Computed values

[DFT-r2SCAN] BN (space group #216), Si_B-Mg_B pair, charge 0, C1 but nearly Cs symmetry, atom: the defect's Si, with 4 N as neighbours: on-site force constant along the stiffest axis (all other atoms fixed) = 55.2 eV/Å², second-largest eigenvalue of the single-atom Hessian (all other atoms frozen) = 48.1 eV/Å², on-site force constant along the softest direction (all other atoms fixed) = 47.0 eV/Å²
[DFT-r2SCAN] 4H-SiC (space group P63mc), B on Si's site next to B on Si's site, 4H polytype, charge 0, C1 symmetry, atom: the defect's B with the longer distance to its nearest C, with 3 C as neighbours: on-site force constant along the stiffest axis (all other atoms fixed) = 23.0 eV/Å², second-largest eigenvalue of the single-atom Hessian (all other atoms frozen) = 22.2 eV/Å², on-site force constant along the softest direction (all other atoms fixed) = 13.3 eV/Å²
[DFT-r2SCAN] 2H-WS2 (space group P63/mmc), C on S's site, 2H polytype, at the measured lattice, charge -1, C3v symmetry, atom: the defect's C, with 3 W as neighbours: on-site force constant along the stiffest axis (all other atoms fixed) = 17.2 eV/Å², second-largest eigenvalue of the single-atom Hessian (all other atoms frozen) = 16.9 eV/Å², on-site force constant along the softest direction (all other atoms fixed) = 16.0 eV/Å²
[DFT-r2SCAN] monoclinic ZrO2 (space group P21/c), Si on Zr's site next to a vacancy of O, charge 0, at a 3-fold site of O, C1 symmetry, atom: the defect's Si, with 3 O as neighbours: on-site force constant along the stiffest axis (all other atoms fixed) = 24.9 eV/Å², second-largest eigenvalue of the single-atom Hessian (all other atoms frozen) = 19.2 eV/Å², on-site force constant along the softest direction (all other atoms fixed) = 15.3 eV/Å²